| crystal | symmetry | theory | bulk modulus K [GPa] |
|---|---|---|---|
| Mn2TiS4 | Cm | PET-OMat-S (machine-learned potential) | 44 |
| BaBiBO<sub>4</sub> | C2/m | MACE-MPA-0 (machine-learned potential) | 42 |
| PdCuBr<sub>6</sub> | C2/m | rVV10 | 18 |
| Cs₂RuCl₄Br₂ | I4/mmm | GGA-PBEsol | 12 |